cubic In$_{2}$O$_{3}$, O–Ga defect pair (O$_{\mathrm{i}}$–Ga$_{\mathrm{In}}$), charge +1, spin 1/2, on the In site with 6 O at a mean 2.19 Å, about C1 symmetry, nucleus: In with 6 O at 2.09 to 2.23 Å, 3.17 Å from the atom with the most spin by r2SCAN on HSE06 geometries => quadrupole coupling eQVzz/h of ¹¹⁵In 166 MHz, net spin on the atom (in its Voronoi cell) 0.000 electrons